Within PBEsol on r2SCAN geometries, Pt substituting for Si (PtSi) in hexagonal Pd2Si in P-62m (energetically preferred site among the inequivalent ones) (remark: not checked against measurements) is found to have a heat of solution of platinum (references: bulk Pt and bulk Si) of 2.53 eV.